Simulation summary

2-atom Mo cluster on bare Si0.5Ge0.5(100), with buckled dimers (p(2×2)), energetically preferred flat adsorption geometry | r2SCAN+rVV10 (remark: an atom lies within the surface) | shortest Mo-Mo bond length in the cluster: 2.23 Å | d$_{min}$(Si_surf): 2.53 Å | cluster net charge from Bader analysis: 0.94 e | net Hirshfeld spin moment of the cluster: 1.0 μ_B | cluster–support adhesion energy, E$_{adh}$ (gas-phase cluster fixed in the adsorbed geometry as reference, positive for binding): 6.37 eV
2-atom molybdenum cluster supported on α-cristobalite SiO$_2$(101) with Si-H groups at a coverage of 4.9 nm⁻², lowest-energy 3D or upright configuration | r2SCAN+rVV10 | shortest Mo-Mo bond length in the cluster: 2.02 Å | d$_{min}$(H_surf): 2.30 Å | cluster net charge from Bader analysis: 0.11 e | net Hirshfeld spin moment of the cluster: 0.3 μ_B | cluster–support adhesion energy, E$_{adh}$ (gas-phase cluster fixed in the adsorbed geometry as reference, positive for binding): 0.37 eV
Mo_4 on Ru(0001)-(2×2)-O (0.25 ML, hcp sites), lowest-energy 3D or upright configuration | r2SCAN+rVV10 (remark: the slab's magnetism may be an artefact) | shortest Mo-Mo bond length in the cluster: 2.31 Å | d$_{min}$(O_surf): 2.02 Å | cluster net charge from Bader analysis: 1.74 e | net Hirshfeld spin moment of the cluster: 0.0 μ_B | cluster–support adhesion energy, E$_{adh}$ (gas-phase cluster fixed in the adsorbed geometry as reference, positive for binding): 10.47 eV
clean RuO$_2$(110) surface with an adsorbed Mo_4 cluster, lowest-energy 3D or upright configuration | PBEsol (remark: the slab's magnetism may be an artefact) | shortest Mo-Mo bond length in the cluster: 2.31 Å | d$_{min}$(O_surf): 1.91 Å | cluster net charge from Bader analysis: 3.05 e | net Hirshfeld spin moment of the cluster: 0.0 μ_B | cluster–support adhesion energy, E$_{adh}$ (gas-phase cluster fixed in the adsorbed geometry as reference, positive for binding): 14.70 eV